When substitutional C on an O site with added H near the amorphous Al₂O₃/amorphous In₃GaZn₂O₈ interface (at a depth of 0.3 Å in amorphous Al₂O₃ from interface 1) is calculated with HSE06 (remark: one site in one model; includes a wider rearrangement of the stack; an unsure charge correction; the passivant doesn't stay bonded at the defect; not checked against measurements), the binding energy of H relative to a free H atom (positive if bound), Fermi level at the VBM of amorphous In₃GaZn₂O₈ is 5.47 eV, the E_b(H) at E_F = midgap of a-In₃GaZn₂O₈ (vs. free H atom, E_b > 0 means bound) is 4.34 eV and the binding energy E_b referenced to an isolated H atom, positive for a bound state, for the Fermi level at the conduction band minimum of amorphous In₃GaZn₂O₈ is 3.26 eV.
When vacancy-compensated Zr-doped AlN in the layered hexagonal phase, kept flat, with 6.25% Zr and 2.08% vacancies per cation site (epitaxially strained to the (0001) plane of the wurtzite phase at +3% biaxial strain, single Al₄₄Zr₃N₄₈ SQS) is calculated with PBEsol (remark: not checked against measurements), the lattice constant a is 3.253 Å and the c-axis lattice constant is 4.288 Å.
We ran HSE06 on O-site vacancy in 1:3 In:Zn amorphous oxide (cation atomic ratio) (Fermi level at the conduction band edge, relative to ½O₂) (remark: a learned potential made the glass; not checked against measurements) and found that its σ_Ef at the most stable site, over samples, q = +2 is 0.31 eV.
When the reaction O-H* + O-Al(OiPr)2* → (O)2Al(OiPr)* + iPrOH (later ligand exchange; following O-H* + Al(OiPr)3 → O-Al(OiPr)2* + iPrOH; the grafted Al is bonded to one O and two OH of the surface) on hydroxylated α-Al₂O₃(0001) surface bearing 15.3 bridging OH per nm² (in-plane supercell area of 1.37 nm²) is calculated with r²SCAN+rVV10 (remark: this method missed its lab check on barriers), the reaction barrier is 0.38 eV, the E_a,rev (from adsorbed products) is 0.54 eV and the overall barrier for reaction and desorption, taken as the largest uphill energy difference from any earlier to any later state is 0.91 eV.
We ran PBEsol on r²SCAN+rVV10 geometries on a ferroelectric Pca2_1 HfO₂(001) film sandwiched between Mo(110) electrodes under short-circuit conditions (8 cation planes thick, bcc Mo strained to fit the film, abrupt single-domain model, polarization counted from cubic fluorite, with 1/2 O added and 1/2 H added for each outermost cation at its top interface, polarized toward the top interface) (remark: the same calculation in HSE06 missed its lab check) and found that its n-type SBH (polarization away from the interface) is 1.58 eV, its Φ_n (P pointing toward the interface) is 1.49 eV, its depth of the valence-band maximum below the electrode Fermi level (P away from the interface) is 2.80 eV and its hole SBH at the interface on the head side of the polarization vector is 2.88 eV.
We ran HSE06 on the point defect Li_{Sb} in BiSbTe₃ in P2/m (atomically ordered alloy) (remark: a further charge may be stable; this method missed its lab check) and found that its maximum stable charge state is 0.00 e and its lowest value of q among the stable charge states is -2 e.
When the point defect Ag_{Mg} in MgO (charge +2, spin 1/2, about D4h symmetry, nucleus: O with 1 Ag at 2.02 Å and 5 Mg at 2.15 to 2.27 Å, 2.02 Å from the atom with the most spin, mean of 4 alike) is calculated with HSE06, the a_iso(¹⁷O) is -9.37 MHz, the electron–nuclear dipolar coupling constant T for ¹⁷O (A∥ = A_iso + 2T) is -7.11 MHz, the ¹⁷O C_Q is -8.70 MHz, the quadrupolar asymmetry parameter η_Q is 0.01, the Voronoi spin population of the atom is 0.037 electrons and the N_s↑ − N_s↓ in the atom's PAW sphere is 0.001 electrons.
When the point defect Sr_{Al} in AlN (charge +1, spin 1, about Cs symmetry, nucleus: N with 4 Al at 1.85 to 1.90 Å, 2.78 Å from the atom with the most spin, mean of 2 alike) is calculated with DD-PBE0 on HSE06 geometries, the a_iso(¹⁴N) is 1.76 MHz, the axial part b of the ¹⁴N hyperfine interaction (A∥ = a_iso + 2b) is 1.56 MHz and the Voronoi spin population of the atom is 0.053 electrons.
When F at a vacancy of Ni near Ni on Al's site in Ni₂Al₃ in P3̄m1 (replacing one 1a Al atom) is calculated with r2SCAN, the distance from the F defect atom to the nearest Ni site of the perfect lattice is 1.13 Å.
When a free-standing (001) slab of polar orthorhombic (Pca21) HfO₂ with 6 cation layers (P ∥ c, 1×2 supercell of area 52 Å², 2 OH⁻/H⁺ adsorbate pairs on the +/− polar faces, 1 Ca on Hf sites plus 1 V_O, dopants in the first cation layer at the − face) is calculated with r²SCAN on r²SCAN+rVV10 geometries (remark: not checked against measurements), the energy of solution per Ca ion, rock-salt CaO taken up, monoclinic HfO₂ given off is -1.048 eV per Ca.
We ran r2SCAN on Co diffusion along the coincidence interface between Cu (111) and the O-terminated (0001) face of α-quartz SiO₂ (4:1 surface unit cells, twist angle 0°, in-plane strain in SiO₂ of 2.8% and 2.8%) (remark: this method missed its lab check; an idealized interface) and found that its energy penalty for substitutional occupancy by Co relative to its most stable state there is 0.00 eV, its energy of the Co_Cu–V_Cu pair relative to the most stable Co state there is 0.19 eV and its ΔE_int for Co (interstitial or interstitialcy, relative to the most stable Co state there) is 0.44 eV.
We ran PBEsol ΔSCF on HSE06 geometries on an O atom (bonded to 1 B at 1.36 Å and 1 Si at 1.62 Å with an angle of 130°; bonded to the added B; 5.2 Å into the amorphous SiO2 from the interface) at a Si dangling bond (backed by three O) with B in place of the Si (charge 0; 4.1 Å into the amorphous SiO2 from the interface) in a stack of SiO₂ on Si₀.₇₅Ge₀.₂₅(110) pseudomorphic to Si (remark: atoms' shifts narrowly missed their lab check; one small model of the interface) and found that its ΔE_B(O 1s) referenced to the average line position inside the a-SiO₂ layer without the defect is 0.12 eV, its O 1s core-level shift in the initial-state approximation, relative to the average for atoms inside the amorphous SiO₂ in the absence of the defect is 0.06 eV and its O 1s binding energy shift arising from final-state effects, relative to the average line inside the amorphous SiO₂ in the absence of the defect is 0.06 eV.
We ran PW6B95-D3(BJ)//ωB97X-D3(BJ) on the gas-phase ligand exchange GeCl3CH2CH3 + Zn(C2H5)2 → GeCl2(CH2CH3)2 + Zn(C2H5)Cl (remark: not checked against measurements) and found that its activation enthalpy at 298 K relative to the separated reactants on the singlet surface is 56.3 kJ/mol.
When the aqueous cleavage of the Ge-Si bond of Ge(OH)-Si at a corner of a ten-atom cage cut from silicon and capped with H, as on a (111) face, with Si elsewhere (a cluster model of SiGe) by F⁻ (3 further explicit waters, etchant at 1 mol/L, direct path with no adduct) is calculated with ωB97M-V/SMD//B3LYP-D4 (remark: this method missed its lab check; ωB97M-V's barriers for Ge and SiGe are far above those from measured etch rates), the largest free energy barrier at 25 °C measured from the reactants or any preceding minimum is 148.3 kJ/mol, the log10(k_Eyring/s⁻¹) per bond at 25 °C with 1 mol/L etchant is -13.2 and the decimal logarithm of the second-order Eyring rate coefficient per bond in dm³ mol⁻¹ s⁻¹ at 25 °C and infinite dilution is -13.2.
When the recoil ejection of H from the surface of HF-modified H-Si(111) (originally one H on each top Si, 5.2 HF/nm² added) (4.168 eV H recoil perpendicular to and away from the surface, site 1.44 Å below the outermost atom, 1 H–Si surface bond, cell area 1.15 nm², 0 K, one run) is calculated with r²SCAN molecular dynamics, the sphere-integrated magnetic moment on the H after 68.38 fs is 0.38 μB.
We ran r²SCAN with a full core hole on an O atom (of a hydroxyl; neighbours Zn at 1.98 Å (which has 4 O), In at 2.15 Å (5 O), In at 2.49 Å (6 O); H at 1.020 Å; 1.02 Å from the defect) at interstitial H (charge +1; as a hydroxyl; nearest metals Zn at 2.3 Å, Ga at 2.5 Å, In at 2.6 Å, Zn at 2.8 Å and In at 2.9 Å) in amorphous InGaZnO4 of low density (5.53 g/cm³) (1 eV broadening, energy scale calibrated to ZnO's measured peak) (remark: not checked against measurements; a learned potential made the glass) and found that its O K-edge absorption cross section at the 1st of 3 peaks is 0.79 Mb, its O K-edge XAS peak cross-section (peak 2 of 3) is 1.10 Mb and its O K-edge XAS peak height (absolute cross section, 3rd of 3 peaks) is 1.13 Mb.
We ran HSE06 on r²SCAN geometries on a Ga atom (bonded to 4 O at 1.84 to 1.88 Å) in amorphous Ga-Zn oxide (Ga:Zn = 2:1) (defect-free, quenched sample 5) (remark: such values missed their lab check; a learned potential made the glass) and found that its ⁷¹Ga quadrupole coupling constant (C_Q) is 34.1 MHz.
We ran G0W0@ωB97X-D3(BJ)//ωB97X-D3(BJ) on gaseous WH2Cl (name: chlorodihydridotungsten) (remark: not checked against measurements) and found that its binding energy of the occupied level numbered 7 from the HOMO, degenerate sets counted once is 12.4 eV, its binding energy of the occupied level numbered 8 from the HOMO, degenerate sets counted once is 12.5 eV, its binding energy of the occupied level numbered 9 from the HOMO, degenerate sets counted once is 12.8 eV, its binding energy of the occupied level numbered 10 from the HOMO, degenerate sets counted once is 13.8 eV and its binding energy of the occupied level numbered 11 from the HOMO, degenerate sets counted once is 24.8 eV.
We ran TASK on a Ga vacancy near the Al₂O₃/As-terminated In₀.₅Ga₀.₅As(001) interface (2.4 Å into In₀.₅Ga₀.₅As from interface 2, lower As-terminated (001) In₀.₅Ga₀.₅As against Al₂O₃, site bonded to 4 As) (remark: one site in one model; one charge is only metastable; the defect moves or rebonds away from this site; the same calculation in HSE06 missed its lab check) and found that its (+1/0) charge transition level above the VBM of In₀.₅Ga₀.₅As is 0.99 eV.
We ran optB88-vdW//rev-vdW-DF2 on Ir(CH₂CHCH₂) adsorbate on the Si-terminated (011) surface of IrSi (axis setting b < a < c) precovered with 2.5 Cl atoms per nm² (in-plane cell area 1.57 nm²) (remark: the same calculation in rev-vdW-DF2 missed its lab check on clean surfaces) and found that its formation energy relative to Ir(s), CH₄(g) and H₂(g) is 2.06 eV and its shift in adsorption energy vs. the clean surface (positive if weaker) is -0.29 eV.
We ran harmonic transition-state theory on RPBE//rev-vdW-DF2 on the reaction Ir(CH2CHCH2)3* → Ir(CH2CHCH2)2(CH2CHCH)* + H* on Ir(111) precovered with 5.6 NH per nm² (1.61 nm² cell) (remark: the layer has a lower arrangement that the search missed; the search may have missed a lower arrangement of the layer; may be too fast, as any rise to the separated fragments isn't counted) and found that its log₁₀ of the reaction probability per gas-surface collision at 300 °C, without blocking by the layer is -18.4.
When an O atom (bonded to 2 In, 1 Ga and 1 Zn; 3.15 Å from the defect) at interstitial H (charge -1; as a hydroxyl; nearest metals Ga at 2.4 Å, Ga at 2.6 Å, Zn at 2.7 Å, Ga at 2.8 Å and In at 3.0 Å) in amorphous In-Ga-Zn oxide (In:Ga:Zn = 1:4:1) is calculated with HSE06 on r²SCAN geometries (remark: such values missed their lab check; a learned potential made the glass; it may ionize in a larger cell; metals trap two of the electrons, and in HSE06 such forms are almost never as stable as charge +1), the C_Q (e²qQ/h) of ¹⁷O is -3.51 MHz.
We ran PBE0-D3(BJ)/SMD//B3LYP-D4 with 12 explicit outer waters on the aqueous equilibrium [Cd(C2H8N2)(H2O)4]²⁺ + C2H8N2 ⇌ [Cd(C2H8N2)2(H2O)2]²⁺ + 2 H2O (ligand, in any protonation state: ethylenediamine) (remark: the same calculation in ωB97M-V/SMD missed its lab check; the method's mean absolute error on like measurements is 3.3 log units; a structure keeps a stray imaginary mode) and found that its log stability constant (log₁₀ K) at 25 °C is 8.4.
When interstitial P in orthorhombic YF3 in Pnma is calculated with DD-RSH-CAM (remark: a lower state may be missing; this method missed its lab check on levels), the E_ZPL (hole capture, initial charge 0) is 7.93 eV, the relaxation energy for hole capture in charge state 0 is 2.47 eV, the mean energy of the phonons coupled to hole capture by a centre of charge 0 is 39 meV, the S (Huang–Rhys, lower bound) for h⁺ capture at q = 0 is 62.9, the classical hole capture barrier (q = 0) is 3.02 eV and the luminescence band maximum for radiative capture of a hole by the defect with charge 0 is 5.46 eV.
We ran HSE06 on r²SCAN geometries on the 102 O atoms in gallium zinc oxide (amorphous, 5 Ga per 1 Zn) (defect-free, melt-quenched sample 4) (remark: such values missed their lab check; a learned potential made the glass) and found that its avg. ¹⁷O QCC magnitude (C_Q, all sites) is 4.93 MHz, its mean absolute value of C_Q (e²qQ/h) for ¹⁷O at the 86 sites bound to 3 metal centres is 5.26 MHz and its mean absolute value of C_Q (e²qQ/h) for ¹⁷O at the 15 sites bound to 4 metal centres is 3.05 MHz.
We ran HSE06 ΔSCF on r²SCAN+rVV10 geometries on a C atom (in C6H14N; bonded to H, N and 2 C; one of 2 alike) of the adsorbed product of the step SiH3(NiPr2) → SiH3* + NiPr2* on p(2×2) asymmetric-dimer reconstruction of clean Ge(100) (adsorbed at an areal density of 0.78/nm²) (remark: its lab check passed, but had no case like this; the product may have lower forms) and found that its C 1s binding energy (referenced to the vacuum level of the adsorbate-free surface, calibrated to one measured line) is 290.33 eV.
We ran r2SCAN on the (P_{Ge}–N_{O}) defect complex in α-quartz GeO₂ in P3₁21 (charge 0, C1 symmetry, atom: the defect's N, with 1 P and 1 Ge as neighbours) and found that its P-N-Ge angle is 129 degrees.
We ran HSE06 on r²SCAN geometries on a Zn atom (bonded to 4 O; 3.68 Å from the defect) at an O vacancy (charge 0; the missing O was bonded to 2 In and 2 Zn; nearest metals In at 1.8 Å, Zn at 1.8 Å, Zn at 2.5 Å, In at 2.7 Å and Zn at 3.1 Å) in amorphous In-Zn oxide (In:Zn = 1:2) (remark: such values missed their lab check; a learned potential made the glass) and found that its C_Q(⁶⁷Zn) is 25.0 MHz.
We ran rev-vdW-DF2//r²SCAN+rVV10 on the reaction O-Ti(OiPr)3* + H2O → O-Ti(OH)(OiPr)2* + iPrOH (co-reactant's ligand exchange; following O-H* + Ti(OiPr)4 → O-Ti(OiPr)3* + iPrOH; the grafted Ti is bonded to two O of the surface) on monoclinic ZrO₂(1̄11) hydroxylated to 4.5 bridging OH/nm² (in-plane supercell area of 1.33 nm²) (remark: r2SCAN+rVV10 missed its lab check on barriers) and found that its activation energy E_a measured from the adsorbed state is 0.80 eV, its E_TS relative to the separated reactants is 0.25 eV, its E_a,rev (from adsorbed products) is 0.05 eV and its overall barrier for reaction and desorption, taken as the largest uphill energy difference from any earlier to any later state is 0.84 eV.
We ran B3LYP-D4/C-PCM with 12 explicit outer waters on the aqueous species Ir(C₂H₃N₃)(H₂O)₅³⁺ (octahedral, singlet, ligand bound by 1 ring N, protonated at ring N; ligand, in any protonation state: 1,2,4-triazole) and found that its d_av(Ir–N_ring) is 2.008 Å, its mean Ir–O(water) bond distance is 2.070 Å, its number of hydrogen bonds donated to outer-sphere water molecules is 10 and its n_HB accepted from outer-shell waters is 2.
We ran RPBE on Al₃Sc in Pm3̄m (L1_2 structure, uniaxial tension along [210], all other stress components relaxed) (remark: not checked against measurements) and found that its ε_eng at peak tensile stress is 17.5 %.
We ran r2SCAN on an O atom (bonded to 1 Ga and 2 Zn; to 2 Ga and 2 Zn without the defect; 3.40 Å from the defect) at an O vacancy (charge 0; the missing O was bonded to 2 Ga and 1 Zn; nearest metals Zn at 1.5 Å, Ga at 1.9 Å, Ga at 2.4 Å, Zn at 3.2 Å and Zn at 3.4 Å) in gallium zinc oxide (amorphous, 1 Ga per 2 Zn) (remark: such values missed their lab check; a learned potential made the glass) and found that its C_Q (e²qQ/h) of ¹⁷O is 3.42 MHz and its η_Q is 0.56.